Crystal & Space group & Case & Theory & Remark & Result \\
\hline
ordered Ge0.5Si2.5C & Pmm2, no. 25 & +3.6% uniaxial strain along [100] & LDA & - & volume 15 Å³ per atom \\
CsNCO & R3m, no. 160 & - & r²SCAN & - & formation energy -1.1 eV per atom \\
W2CuRh & Pmm2, no. 25 & - & r2SCAN+SOC & - & volume 14 Å³ per atom \\
MgAgCu2 & I4/mmm, no. 139 & - & PBEsol & without LO-TO splitting & highest zone-center phonon frequency 285 cm⁻¹ \\